Simulation summary

Calculations on a-Ge<sub>38</sub>As<sub>19</sub>Se<sub>43</sub> with r2SCAN+rVV10 (remark: a learned potential made the glass) yield a mass density ρ<sub>m</sub> of 4.70 g/cm³.

With r2SCAN+rVV10, we obtain for amorphous Al64Si26Sr10 oxide (remark: a learned potential made the glass) a dens. of 3.005 g/cm³, a tensile modulus of 105.141 GPa, a ⟨CN_cation⟩ of 4.584, an average nearest-neighbor bond length of 1.886 Å and an E<sub>form</sub> of -3.170 eV atom⁻¹.

With r2SCAN+rVV10, we obtain for a-Ge<sub>36</sub>Sb<sub>32</sub>Te<sub>32</sub> (remark: a learned potential made the glass) a mass density ρ<sub>m</sub> of 5.68 g/cm³.

Calculations on amorphous Sb26Ge8S66 with r2SCAN+rVV10 (remark: a learned potential made the glass) yield a dens. of 3.545 g/cm³, a tensile modulus of 18.033 GPa, an average CN of 2.513, an average nearest-neighbor bond length of 2.396 Å and an E<sub>form</sub> of -0.184 eV atom⁻¹.

With r2SCAN+rVV10, we obtain for amorphous 46.1SnO<sub>2</sub>-21.2In<sub>2</sub>O<sub>3</sub>-32.7SiO<sub>2</sub> (mol%) (remark: a learned potential made the glass) a mass density ρ<sub>m</sub> of 5.57 g/cm³.

Calculations on amorphous 69.3HfO<sub>2</sub>-30.7La<sub>2</sub>O<sub>3</sub> (mol%) with r2SCAN+rVV10 (remark: a learned potential made the glass) yield a dens. of 7.709 g/cm³, a tensile modulus of 104.453 GPa, a ⟨CN_cation⟩ of 6.495, an average nearest-neighbor bond length of 2.302 Å and an E<sub>form</sub> of -3.755 eV atom⁻¹.

With r2SCAN+rVV10, we obtain for a-Ge<sub>7</sub>Te<sub>87</sub>Se<sub>6</sub> (remark: a learned potential made the glass) a dens. of 5.645 g/cm³, a tensile modulus of 20.409 GPa, an average CN of 2.393, an average nearest-neighbor bond length of 2.790 Å and an E<sub>form</sub> of 0.095 eV atom⁻¹.

Calculations on a-Si<sub>0.72</sub>Y<sub>0.21</sub>Al<sub>0.07</sub>O<sub>0.383</sub>N<sub>0.985</sub> with r2SCAN+rVV10 (remark: a learned potential made the glass) yield a mass density ρ<sub>m</sub> of 3.53 g/cm³.

Calculations on a-Ge<sub>7</sub>Se<sub>68</sub>S<sub>25</sub> with r2SCAN+rVV10 (remark: a learned potential made the glass) yield a dens. of 3.687 g/cm³, a tensile modulus of 11.168 GPa, an average CN of 2.137, an average nearest-neighbor bond length of 2.298 Å and an E<sub>form</sub> of 0.031 eV atom⁻¹.

Calculations on a-Si<sub>0.7</sub>B<sub>0.19</sub>Zr<sub>0.11</sub>O<sub>1.582</sub>N<sub>0.216</sub> with r2SCAN+rVV10 (remark: a learned potential made the glass) yield a dens. of 2.504 g/cm³, a tensile modulus of 73.155 GPa, a ⟨CN_cation⟩ of 3.929, an average nearest-neighbor bond length of 1.660 Å and an E<sub>form</sub> of -2.681 eV atom⁻¹.

With r2SCAN+rVV10, we obtain for amorphous 79ZrO<sub>2</sub>-21BaO (mol%) (remark: a learned potential made the glass) a mass density ρ<sub>m</sub> of 5.39 g/cm³.

Calculations on amorphous 64.6SiO<sub>2</sub>-22B<sub>2</sub>O<sub>3</sub>-13.4ZrO<sub>2</sub> (mol%) with r2SCAN+rVV10 (remark: a learned potential made the glass; the cells have voids) yield a mass density ρ<sub>m</sub> of 2.48 g/cm³.